Simulation summary

DFT (LDA) predicts that rhombohedral Li<sub>4</sub>AgCl<sub>5</sub> [R-3m] ([11-20] axis strained uniaxially by +2%) has an electron effective mass m* of 0.62 m₀.
WC gives rhombohedral LiHNb<sub>2</sub>O<sub>6</sub> [R3] (at 1.5 gigapascals) (remark: doubtful: the k-points may have missed a band edge, or a crossing of bands) an electron effective mass m* of 1.74 m₀.
rVV10 predicts that triclinic Sn<sub>4</sub>Ge<sub>4</sub>Te<sub>9</sub>S<sub>3</sub> [P1] ([100] axis strained uniaxially by -3%) (remark: doubtful: the gap is so narrow that the bands may be inverted) has an electron effective mass m* of 0.21 m₀.
mBJ predicts that clinoenstatite (magnesium metasilicate) (ε<sub>biax</sub> = +1.6% in the (010) plane) has an electron effective mass m* of 0.49 m₀.
DFT (r2SCAN) predicts that gaspéite (nickel carbonate) ([11-20] axis strained uniaxially by +2%) (remark: doubtful) has an electron effective mass m* of 4.40 m₀.
DFT (PBEsol) gives 15R-silicon carbide (strained +0.75% in shear between [0001] and [11-20]) (remark: doubtful) an electron effective mass m* of 0.35 m₀. Measurements on unstrained SiC (15R, R3m) find an electron mass of 1 m_e.
DFT (PBEsol) predicts that matlockite-type PbFBr has an electron effective mass m* of 0.45 m₀.
DFT (r2SCAN) predicts that trigonal ZnCdSe<sub>2</sub> [P3m1] (ε<sub>biax</sub> = +1.2% in the (0001) plane) has an electron effective mass m* of 0.10 m₀.